Calculated properties

With PET-OMat-S (machine-learned potential), we obtain for monoclinic YNbO4 an energy difference ΔE with respect to the I41/a phase of -2.39 meV atom⁻¹.